Computed values

We ran r²SCAN+rVV10 on PbIn2GaBr5 [Cmc21] and found that its number of 6s electrons per lead atom in filled states is 1.9, its occupied Pb 6s band centre relative to the VBM is -7.54 eV, its number of 6p electrons per lead atom in filled states is 1.4, its number of 5s electrons per indium atom in filled states is 1.8, its occupied In 5s band centre relative to the VBM is -2.72 eV and its number of 5p electrons per indium atom in filled states is 1.0. When Mg2ZnAs2 [P3m1] is calculated with r²SCAN with spin–orbit coupling, the depth of the split-off band below the valence-band maximum is 0.28 eV, the valence-band spin splitting is 4 meV, the VB spin-splitting coefficient α is 0.18 eV Å and the spin splitting of the conduction band is 3 meV. When TlCeI4 [C2/m] is calculated with r²SCAN+rVV10, the site-resolved magnetic moment (Ce) is 1.03 μ_B. When C10H8N8 [P-1] is calculated with r²SCAN+rVV10, the energy above the convex hull is 288 meV atom⁻¹, the E_coh per atom is 5.05 eV atom⁻¹ and the density ρ is 1.67 g/cm^3.